First-principles data

Pnma BaBr2(001) on R-3c Al2O3(0001) by r2SCAN+rVV10 => interfacial work of separation 1.10 J/m2, shortest film–substrate distance 2.46 angstrom, interface dipole potential step ΔV -0.664 eV
WSe2(0001)/rhombohedral CuAlO2(01-12) by r2SCAN+rVV10 => interfacial work of separation 0.462 J/m2, shortest film–substrate distance 3.07 angstrom, interface dipole potential step ΔV -0.109 eV
SrIn2P2(0001)/InP(111)B, coincidence cell 2 by r2SCAN+rVV10 => interfacial work of separation 1.77 J/m2, shortest film–substrate distance 2.48 angstrom, interface dipole potential step ΔV -1.22 eV
Mg(0001)/trigonal Si3N4(10-10) by r2SCAN+rVV10 (remark: this method failed a lab check: work of separation) => interfacial work of separation 2.46 J/m2
Y2C(0001)/Li2O(111) by r2SCAN+rVV10 (remark: this method failed a lab check: work of separation) => interfacial work of separation 0.235 J/m2
Cmc21 Ag5SbS4(110) on R-3m Bi2Te2Se(0001) by r2SCAN+rVV10 => interfacial work of separation 0.251 J/m2, shortest film–substrate distance 3.02 angstrom, interface dipole potential step ΔV 0.201 eV
SrCaSn(100)/CuGaS2(103) by r2SCAN+rVV10 => interfacial work of separation 1.51 J/m2, shortest film–substrate distance 2.63 angstrom, interface dipole potential step ΔV -3.58 eV
LaH2(111)/NiSi(001) by r2SCAN+rVV10 => interfacial work of separation 2.16 J/m2, shortest film–substrate distance 1.66 angstrom, contact potential -2.01 eV
Al(110)/KBr(110), coincidence cell 3 by r2SCAN+rVV10 (remark: this method failed a lab check: work of separation) => interfacial work of separation 0.289 J/m2
TiAlN2(001) [rock salt (100)]/InSe(0001) (P-6m2) by r2SCAN+rVV10 (remark: this method failed a lab check: work of separation) => interfacial work of separation 0.944 J/m2
Ru(0001)/hexagonal MoTe2(0001) by r2SCAN+rVV10 (remark: this method failed a lab check: work of separation) => interfacial work of separation 1.60 J/m2
C-type Pr2O3(110)/tetragonal BaTiO3(110) by r2SCAN+rVV10 => interfacial work of separation 1.74 J/m2, shortest film–substrate distance 1.91 angstrom, interface dipole potential step ΔV -1.70 eV